DFT results

An O atom (bonded to 1 In, 1 Ga and 2 Zn; 2.68 Å from the defect) at an O vacancy (charge +2; the missing O was bonded to 1 In, 2 Ga and 1 Zn; nearest metals Ga at 1.9 Å, Ga at 2.0 Å, Zn at 2.1 Å, In at 2.5 Å and Zn at 3.7 Å) in low-density a-InGaZnO4 (ρ = 5.24 g/cm³) was studied in r²SCAN (remark: not checked against measurements; a learned potential made the glass; includes a lasting rearrangement of the glass; without the cell's charged background, about 0.2 eV higher per unit of positive charge; with the core hole its sign may differ), where its ΔEB(O 1s, initial state) with respect to the pristine-film O average equals 0.34 eV and its O 1s binding energy shift in the initial-state approximation, relative to the same atom without the defect equals 0.61 eV.

An O atom (bonded to 3 Ga; 3.68 Å from the defect) at interstitial H (charge +1; as a hydroxyl; nearest metals Ga at 2.4 Å, Ga at 2.5 Å, Ga at 3.0 Å, Ga at 3.3 Å and Ga at 3.4 Å) in amorphous Ga2O3 was studied in r²SCAN (remark: not checked against measurements; a learned potential made the glass; without the cell's charged background, about 0.2 eV higher per unit of positive charge; with the core hole its sign may differ), where its ΔEB(O 1s, initial state) with respect to the pristine-film O average equals 0.72 eV and its O 1s binding energy shift in the initial-state approximation, relative to the same atom without the defect equals 0.03 eV.

An O atom (bonded to 1 In, 1 Ga and 2 Zn; 2.72 Å from the defect) at interstitial H (charge -1; as a hydroxyl; nearest metals In at 2.5 Å, In at 2.6 Å, Zn at 2.6 Å, Zn at 2.8 Å and In at 2.9 Å) in amorphous InGaZnO_x (In/Ga/Zn molar ratio 1/1/2) was studied in r²SCAN (remark: not checked against measurements; a learned potential made the glass; metals trap two of the electrons, and in HSE06 such forms are almost never as stable as charge +1; without the cell's charged background, about 0.2 eV higher per unit of positive charge; with the core hole its sign may differ), where its ΔEB(O 1s, initial state) with respect to the pristine-film O average equals 0.19 eV and its O 1s binding energy shift in the initial-state approximation, relative to the same atom without the defect equals -0.07 eV.

An O atom (bonded to 2 In and 1 Ga; 3.57 Å from the defect) at an O vacancy (charge +2; the missing O was bonded to 2 In and 1 Zn; nearest metals In at 2.5 Å, In at 2.5 Å, Zn at 2.6 Å, Ga at 2.7 Å and Ga at 3.4 Å) in amorphous InGaZnO_x (In/Ga/Zn molar ratio 2/1/1) was studied in r²SCAN (remark: not checked against measurements; a learned potential made the glass; without the cell's charged background, about 0.2 eV higher per unit of positive charge; with the core hole its sign may differ), where its ΔEB(O 1s, initial state) with respect to the pristine-film O average equals 0.08 eV and its O 1s binding energy shift in the initial-state approximation, relative to the same atom without the defect equals -0.01 eV.

An O atom (bonded to 3 Ga; 2.31 Å from the defect) at interstitial H (charge +1; as a hydroxyl; nearest metals In at 2.7 Å, Ga at 2.9 Å, In at 2.9 Å, Ga at 3.2 Å and Ga at 3.3 Å) in amorphous InGaZnO_x (In/Ga/Zn molar ratio 1/2/1) was studied in r²SCAN (remark: not checked against measurements; a learned potential made the glass; includes a lasting rearrangement of the glass; without the cell's charged background, about 0.2 eV higher per unit of positive charge; with the core hole its sign may differ), where its ΔEB(O 1s, initial state) with respect to the pristine-film O average equals 0.95 eV and its O 1s binding energy shift in the initial-state approximation, relative to the same atom without the defect equals 0.12 eV.

An O atom (bonded to 1 In and 2 Ga; 2.70 Å from the defect) at interstitial H (charge -1; as a hydroxyl; nearest metals Ga at 2.6 Å, Ga at 2.6 Å, Ga at 2.7 Å, Ga at 2.8 Å and Ga at 2.8 Å) in amorphous indium-gallium oxide (1:5 In:Ga) was studied in r²SCAN (remark: not checked against measurements; a learned potential made the glass; metals trap two of the electrons, and in HSE06 such forms are almost never as stable as charge +1; includes a lasting rearrangement of the glass; without the cell's charged background, about 0.2 eV higher per unit of positive charge; with the core hole its sign may differ), where its ΔEB(O 1s, initial state) with respect to the pristine-film O average equals 0.00 eV and its O 1s binding energy shift in the initial-state approximation, relative to the same atom without the defect equals -0.32 eV.

Within r²SCAN, an O atom (bonded to 2 In and 1 Ga; 3.62 Å from the defect) at interstitial H (charge -1; as H on metal; nearest metals In at 1.7 Å, Ga at 2.9 Å, In at 3.0 Å, In at 3.4 Å and In at 3.4 Å) in amorphous In-Ga-Zn oxide (In:Ga:Zn = 3:1:2) (remark: not checked against measurements; a learned potential made the glass; usually not the lowest form at this charge; without the cell's charged background, about 0.2 eV higher per unit of positive charge; with the core hole its sign may differ) is found to have a ΔEB(O 1s, initial state) with respect to the pristine-film O average of -0.35 eV and an O 1s binding energy shift in the initial-state approximation, relative to the same atom without the defect of 0.13 eV.

Within r²SCAN, an O atom (bonded to 4 Zn; 2.48 Å from the defect) at an O vacancy (charge +2; the missing O was bonded to 1 In and 3 Zn; nearest metals Zn at 1.9 Å, Zn at 2.1 Å, In at 2.2 Å, Zn at 2.5 Å and Zn at 3.6 Å) in amorphous InGaZnO_x (In/Ga/Zn molar ratio 1/1/4) (remark: not checked against measurements; a learned potential made the glass; without the cell's charged background, about 0.2 eV higher per unit of positive charge; with the core hole its sign may differ) is found to have a ΔEB(O 1s, initial state) with respect to the pristine-film O average of 0.23 eV and an O 1s binding energy shift in the initial-state approximation, relative to the same atom without the defect of 0.65 eV.

An O atom (of a hydroxyl; neighbours Zn at 2.07 Å (which has 5 O), In at 2.23 Å (6 O), In at 2.30 Å (6 O); H at 0.986 Å; 0.99 Å from the defect) at interstitial H (charge +1; as a hydroxyl; nearest metals In at 2.3 Å, Zn at 2.5 Å, In at 2.6 Å, Zn at 3.0 Å and In at 3.1 Å) in amorphous InGaZnO_x (In/Ga/Zn molar ratio 2/1/3) was studied in r²SCAN (remark: not checked against measurements; a learned potential made the glass; without the cell's charged background, about 0.2 eV higher per unit of positive charge; with the core hole its sign may differ), where its ΔEB(O 1s, initial state) with respect to the pristine-film O average equals 0.40 eV and its O 1s binding energy shift in the initial-state approximation, relative to the same atom without the defect equals 0.64 eV.

Within r²SCAN, an O atom (bonded to 4 In; 3.44 Å from the defect) at an O vacancy (charge +2; the missing O was bonded to 3 In; nearest metals In at 2.3 Å, In at 2.5 Å, In at 2.6 Å, In at 2.6 Å and Ga at 3.5 Å) in amorphous indium-gallium oxide (3:1 In:Ga) (remark: not checked against measurements; a learned potential made the glass; without the cell's charged background, about 0.2 eV higher per unit of positive charge; with the core hole its sign may differ) is found to have a ΔEB(O 1s, initial state) with respect to the pristine-film O average of 0.23 eV and an O 1s binding energy shift in the initial-state approximation, relative to the same atom without the defect of 0.11 eV.

Within r²SCAN, an O atom (bonded to 2 Ga and 1 Zn; 2.86 Å from the defect) at an O vacancy holding two H (charge +2; as one H on metal and a hydroxyl; the missing O was bonded to 2 Ga and 1 Zn; nearest metals Ga at 1.9 Å, Ga at 2.0 Å, Zn at 2.9 Å, Ga at 3.3 Å and Ga at 3.3 Å) in amorphous InGaZnO_x (In/Ga/Zn molar ratio 1/3/2) (remark: not checked against measurements; a learned potential made the glass; without the cell's charged background, about 0.2 eV higher per unit of positive charge; with the core hole its sign may differ) is found to have a ΔEB(O 1s, initial state) with respect to the pristine-film O average of 0.84 eV and an O 1s binding energy shift in the initial-state approximation, relative to the same atom without the defect of 0.39 eV.

Within PBEsol on HSE06 geometries, the model's only O atom bonded to two Si and one Zn in the amorphous SiO2 in a stack of bilayer model 2 of a-SiO2 on top of a-InGaZnO4 (remark: atoms' shifts narrowly missed their lab check; one small model of the interface; includes this model's interface dipole) is found to have an O 1s binding energy shift in the initial-state approximation, relative to the average binding energy in the interior of the amorphous InGaZnO4 of 0.99 eV.